DFT results

When the (100) anti-Ruddlesden–Popper Ca4As2O surface (thickness t = 9.0 Å) is calculated with WC, the ionization potential is 2.61 eV.

When the (11-20) rhombohedral ordered AlP0.5As0.5 surface (space group R3m, #160) (thickness t = 4.0 Å) is calculated with PBE, the ionization potential is 5.84 eV.

When the (110) surface of ThSiO4 (space group I41/amd) (10.1 Å film) is calculated with r²SCAN+SOC, the ionization potential is 7.25 eV.

When the (100) surface of ScPO4 (space group I-4) (8.6 Å film) is calculated with r²SCAN, the ionization potential is 7.01 eV.

When the (001) orthorhombic CsAgCl2 surface (thickness t = 11.6 Å) is calculated with PBE+D4, the ionization potential is 5.47 eV.

We ran r²SCAN on the (110) tetragonal AgGaS2 surface (thickness t = 8.2 Å) and found that its ionization potential is 6.20 eV.

When the (100) surface of theta-Al2O3 (space group C2/m) (5.8 Å film) is calculated with PBEsol+D3, the ionization potential is 7.12 eV.

When the (101) surface of defect stannite ZnIn2Se4 (space group I-42m) (10.2 Å film) is calculated with PBE+D3, the ionization potential is 5.75 eV.

We ran LDA on the (11-20) trigonal ordered Sc0.5Ga0.5N surface (space group P3m1, #156) (thickness t = 6.7 Å) and found that its ionization potential is 4.73 eV.

We ran PBEsol on the (10-10) wurtzite ZnS surface (thickness t = 6.6 Å) and found that its ionization potential is 5.97 eV. In experiments on ZnS (phase not stated), the ionisation energy is 7.5 eV.

We ran PBE on a 2D sheet of Al3GaSe2S2 (remark: doubtful) and found that its ionization potential is 5.76 eV.

When the (11-20) surface of CaCdAsBr (space group P-6m2) (7.2 Å film) is calculated with PBE+D3(BJ), the ionization potential is 4.46 eV.

When the (100) tetragonal Zn4Se2TeS surface (space group I-42m, #121) (thickness t = 5.7 Å) is calculated with r²SCAN, the ionization potential is 6.09 eV.

When the (11-20) trigonal Al3NPAs surface (space group P3m1, #156) (thickness t = 7.3 Å) is calculated with WC, the ionization potential is 5.17 eV.

When a sheet of GaS (space group R-3m) (2 layers) is calculated with r²SCAN+D3(BJ), the ionization potential is 6.17 eV. In experiments on GaS (P63/mmc), the ionisation energy is 6.5 eV.

We ran HSEsol on the (11-20) hexagonal WO3 surface (space group P6/mmm, #191) (thickness t = 12.3 Å) and found that its ionization potential is 7.62 eV.